DFT results

GeO$_{2}$ in the amorphous state, reaction Ge-O + HBr → Ge-Br + H-O of one molecule with one Ge-O bond, one bond chosen as representative, 1.76 Å long, coordination 4 O at the attacked Ge and 2 Ge at the leaving O, angle at that O 116° / PBE0-D3(BJ) on r2SCAN+rVV10 geometries (remark: not checked against measurements; a learned potential made the glass) / pre-reaction complex (PRC) formation energy from the free gas molecule and the empty glass host: -0.01 eV
TeO$_{2}$ in the amorphous state, reaction Te-O + NH3 → Te-NH2 + H-O of one molecule with one Te-O bond, one bond chosen as representative, 1.99 Å long, coordination 4 O at the attacked Te and 2 Te at the leaving O, angle at that O 126° / r2SCAN+rVV10 (remark: not checked against measurements; a learned potential made the glass) / pre-reaction complex (PRC) formation energy from the free gas molecule and the empty glass host: -0.27 eV
hydrogenated silicon-rich silicon nitride (SRN, a-SiN:H, H atomic fraction 13%) represented by Si$_{52}$N$_{56}$H$_{16}$, reaction Si-H + H2 → Si-H + H2 of one molecule with one Si-H bond, at one 1.48 Å Si–H bond selected for a low product energy, attacked Si coordinated by 2 H and 2 N, leaving H by 1 Si / PBE0-D3(BJ) on r2SCAN+rVV10 geometries (remark: not checked against measurements; the glass is a bond-switching model) / pre-reaction complex (PRC) formation energy from the free gas molecule and the empty glass host: -0.06 eV
LaAlO$_{3}$ in the amorphous state, reaction Al-O + H2O → Al-OH + H-O of one molecule with one Al-O bond, for cleavage of an individual 1.71 Å Al–O bond chosen for a low-lying transition state, target Al bearing 4 O, departing O shared by 1 Al and 2 La at 128° and 130° to that bond / r2SCAN on r2SCAN+rVV10 geometries (remark: not checked against measurements; a learned potential made the glass; other bonds change too; the search is unsure in glasses with a metal; includes a lasting rearrangement of the glass) / pre-reaction complex (PRC) formation energy from the free gas molecule and the empty glass host: -0.05 eV
SiOₓ (amorphous, x = 1.75, cell formula Si$_{40}$O$_{70}$), reaction Si-Si + NH3 → Si-NH2 + H-Si of one molecule with one Si-Si bond, single reaction site chosen for low E$_{TS}$, 2.37 Å bond, first shell of attacked Si: 2 O and 2 Si, of leaving Si: 3 O and 1 Si, θ at the leaving atom = 103°, 112° and 117° relative to the bond / r2SCAN on r2SCAN+rVV10 geometries (remark: not checked against measurements; the glass is a bond-switching model) / pre-reaction complex (PRC) formation energy from the free gas molecule and the empty glass host: -0.21 eV
F-doped silicon oxide (SiOF) with 7 at.% F (amorphous Si$_{36}$F$_{8}$O$_{68}$ model), reaction Si-F + H2S → Si-SH + HF of one molecule with one Si-F bond, one representative site, reacting bond 1.58 Å, attacked Si coordinated by F (1.58 Å) and 3 O (1.60, 1.62, 1.62 Å), leaving F by 1 Si / r2SCAN+rVV10 (remark: not checked against measurements; the glass is a bond-switching model) / pre-reaction complex (PRC) formation energy from the free gas molecule and the empty glass host: -0.45 eV
Nb$_{2}$O$_{5}$ in the amorphous state, reaction Nb-O + CH3OH → Nb-OCH3 + H-O of one molecule with one Nb-O bond, one scissile bond of 3.39 Å selected for a low-lying transition state, with 5 O around the target Nb and 2 Nb around the leaving O, whose other bonds are at 113° and 134° to it / PBE0-D3(BJ) on r2SCAN+rVV10 geometries (remark: not checked against measurements; a learned potential made the glass; other bonds change too; the search is unsure in glasses with a metal; counted from a lower form of the glass) / pre-reaction complex (PRC) formation energy from the free gas molecule and the empty glass host: -0.61 eV
Al$_{3}$O$_{3}$N in the amorphous state, reaction Al-O + NH3 → Al-NH2 + H-O of one molecule with one Al-O bond, attack at Al bearing 3 O and 2 N, one 1.98 Å bond chosen as representative, leaving O attached to 3 Al with its other bonds 88° and 123° from it / PBE0-D3(BJ) on r2SCAN+rVV10 geometries (remark: not checked against measurements; a learned potential made the glass; other bonds change too; the search is unsure in glasses with a metal) / pre-reaction complex (PRC) formation energy from the free gas molecule and the empty glass host: 2.67 eV